one silver atom replacing aluminum in the uppermost plane of the aluminum-terminated (001) face of theta-CuAl<sub>2</sub> by rev-vdW-DF2 (remark: this method missed its lab check on pure metals) => E<sub>sub</sub> (Ag replacing Al, solid Ag and Al as references) 0.18 eV, energy of the impurity at this site relative to the same kind of site 4.7 Å deep (negative means more stable here) -0.21 eV
a-InGaZnO<sub>4</sub> (low density, 5.53 g/cc), In atom (bonded to 6 O at 2.06 to 2.46 Å), undefected host, quenched structure no. 2 by LAK on r²SCAN geometries (remark: such values missed their lab check, which had only other elements; a learned potential made the glass; the sign means little, as η is near 1) => quadrupole coupling constant C_Q of ¹¹⁵In 228 MHz